With PBEsol+D3, we obtain for CdHg5Mg2S8 (space group I-42m) (remark: doubtful: it includes the strain energy of another functional's geometry) a formation energy referenced to the P-4m2 phases of MgCd3S4 and MgHg3S4 of 0.147 meV/atom. With rev-vdW-DF2, we obtain for CdHg2MgS4 (space group P-4m2) (remark: doubtful: it includes the strain energy of another functional's geometry) a formation energy referenced to the P-4m2 phases of MgCd3S4 and MgHg3S4 of 1.833 meV/atom.